Compound, Space group, Method, Remark, net spin moment [μ_B/atom], measured
La₂PI, "R-3m, No. 166", r2SCAN+rVV10, -, 0.0, -
SrRuO3, Imma, r²SCAN, -, 0.4, "SrRuO3 (orthorhombic perovskite, Pnma): saturation moment per atom 0.28 μB"
NaYFe2O6, P21/m, r2SCAN+U, -, 0.8, -
Ca2N, R-3m, r2SCAN+rVV10, -, 0.0, -
Eu₂SiS₄, "Fddd, No. 70", GGA-PBE, -, 2.0, -
ReOs, Pmma, GGA-PBE, -, 0.0, -
Hf2FeSi2, C2/m, GGA-PBEsol, -, 0.0, -
VFe₅Si₂, "P4/mmm, No. 123", r²SCAN, -, 0.0, -
GaRhI₆, "F222, No. 22", r2SCAN+D4, -, 0.0, -
DyPtAuIn, "F-43m, No. 216", GGA-PBE, 4f moments left out, 0.0, -
Cs₃Pb₃Bi, "P2₁/m, No. 11", r²SCAN, -, 0.0, -
rock-salt LiCl, -, r2SCAN0, -, 0.0, -